Computed values

WC-type NbN (P-6m2), +3.6% shear strain between [1-100] and [11-20]
functional: optB88-vdW
lowest zone-centre optic mode frequency (negative when imaginary): 511.1 cm-1

InAlO3 (R3m)
functional: SevenNet-0 (machine-learned potential)
lowest zone-centre optic mode frequency (negative when imaginary): 168.6 cm-1

Ca3SiSe (#74), biaxial ε_∥ = -3%, (001) plane
functional: r2SCAN
lowest zone-centre optic mode frequency (negative when imaginary): -68.75 cm-1

hcp Ti, biaxial ε_∥ = +0.8%, (0001) plane
functional: MEAM (force field)
lowest zone-centre optic mode frequency (negative when imaginary): 172.6 cm-1

HgCdSeTe (#160), biaxial ε_∥ = +2%, (0001) plane
functional: PET-MAD-S 1.6 (machine-learned potential)
lowest zone-centre optic mode frequency (negative when imaginary): 25.53 cm-1

ZnSiN2 (#156)
functional: PBE
lowest zone-centre optic mode frequency (negative when imaginary): 164.9 cm-1

ZrHf2Y (#25), uniaxial [001] strain of +1.2%
functional: PBEsol
lowest zone-centre optic mode frequency (negative when imaginary): 68.37 cm-1

AlBNAs (P-6m2)
functional: PET-MAD-S 1.6+D3(BJ) (machine-learned potential)
lowest zone-centre optic mode frequency (negative when imaginary): 35.48 cm-1